First-principles data

At the r²SCAN level, an O atom (bonded to 1 In, 1 Ga and 1 Zn at 1.80 to 2.13 Å) in underdense amorphous InGaZnO4 of density 4.75 g/cm³ (defect-free, quenched sample 7) (remark: such values missed their lab check; a learned potential made the glass) shows a ¹⁷O QCC (C_Q) of -4.92 MHz and an EFG tensor asymmetry of 0.84.